Calculated properties

Crystal	Symmetry	System	Method	Result
Ca3SbAs	Pnma	interstitial H	r²SCAN+rVV10, against HSE06's band edges	E$_C$ − E$_D$ 1.17 eV; acceptor level above the VBM 0.48 eV; depth of the deepest CTL from the closest band edge 0.48 eV; H⁺ interstitial formation energy at the valence band edge 0.59 eV
AgAuSe	P21/m	-	HSE06 hybrid DFT	theoretical bandgap energy 0.18 eV
Hf$_{15}$PtGe$_{16}$	Cm	-	r2SCAN meta-GGA	modulus of rigidity (G) 51 GPa; Young modulus 135 GPa
Ti$_8$GeSi$_7$ (1$\bar{1}$1) surface	P$\bar{1}$	-	r2SCAN meta-GGA	surface energy 1.51 J m⁻²
(As$_4$S$_5$)(S$_8$)$_3$	P1	-	r²SCAN+rVV10	theoretical density 2.23 g/cc; signed distance to the hull of all other phases (positive above) 34 meV/atom; cohesive energy of the solid 3.09 eV per atom
CsHf25C20Sb10	C2/m	-	r²SCAN+rVV10	modulus of rigidity (G) 34 GPa; Young modulus 87 GPa
Mg6Ti9N16	C2/m	-	r2SCAN meta-GGA	mean atomic volume 10.0 Å³/atom
Ba$_3$Zr$_2$O$_6$	I4/mmm	-	r2SCAN meta-GGA	enthalpy of formation -3.17 eV per atom
Cu$_3$Ga$_3$Si$_5$P$_8$S$_4$	I$\bar{4}$	-	r²SCAN, without spin-orbit coupling, over all directions	CBM effective mass 0.52 m₀
Hf$_8$Ti$_{16}$O$_{47}$Te	Cm	-	a learned potential, on a structure that the potential relaxed and DFT didn't	equilibrium volume V$_0$ from ML force field relaxation only (no DFT relaxation) 11.50 Å³/atom; formation energy from a machine-learning potential on its own relaxed structure without DFT relaxation -3.355 eV per atom; ML-potential decomposition energy (negative if stable, structure relaxed by the potential and not by DFT) 72 meV/atom
molybdenum diarsenide	C2/m	-	r2SCAN meta-GGA	magnetization M 0.00 μB per atom
Ba$_8$NiPt$_7$Si$_8$	R3	-	r2SCAN meta-GGA	bulk modulus B 79 GPa
Sb$_{11}$S$_{18}$	P1	-	r²SCAN+rVV10	modulus of rigidity (G) 11 GPa; Young modulus 28 GPa
WIr	Pmma	-	r2SCAN meta-GGA	modulus of rigidity (G) 197 GPa; Young modulus 499 GPa
YHfBe$_2$Si$_2$	P$\bar{3}$m1	-	r2SCAN meta-GGA	enthalpy of formation -0.69 eV per atom
Cu$_2$HgAl$_2$Te$_5$	C222$_1$	-	r²SCAN+rVV10	magnetization M 0.00 μB per atom